parallel-stacked bilayer WS2 in AbA BcB registry, layers pressed together at 1 GPa, registry given from bottom to top, anions as capital letters
functional: rev-vdW-DF2
remark: not checked against measurements; sensitive to the choice of valence shells
interlayer spacing between the facing atomic planes: 2.938 Å

α-In2Se3 vdW bilayer stacked AbBcA BaCcB with fourfold coordination in the two outer cation planes, with +2% biaxial strain applied, stacking notation starts at the bottom, capitals mark anions
functional: rev-vdW-DF2
remark: not checked against measurements; sensitive to the choice of valence shells
interlayer spacing between the facing atomic planes: 2.874 Å

a bilayer of H-MoSTe (S-Mo-Te from the bottom) on WSe2 in AbA BaB stacking, sites lettered from the bottom, anions in capitals, strained to a common lattice
functional: optB86b-vdW
remark: not checked against measurements; sensitive to the choice of valence shells
interlayer spacing between the facing atomic planes: 3.096 Å

parallel-stacked bilayer H-MoTe2 (AbA BcB), with +1% biaxial strain applied, stacking notation starts at the bottom, capitals mark anions
functional: DFT (LDA)
remark: not checked against measurements
interlayer spacing between the facing atomic planes: 3.298 Å
electrostatic potential step (vacuum above minus below): -76.3 mV
interlayer shear mode of rigid layers: 18.6 cm-1
interlayer breathing mode of rigid layers: 25.8 cm-1
splitting of the top two valence bands at K: 91 meV
mean electrostatic potential at the upper layer's atoms minus the lower's: -71.6 mV